First-principles data

r2SCAN gives Ge5Si8C (space group R3m, No. 160) (-1% biaxial strain in the (0001) plane) an average volume per atom of 19.3 Å³/atom.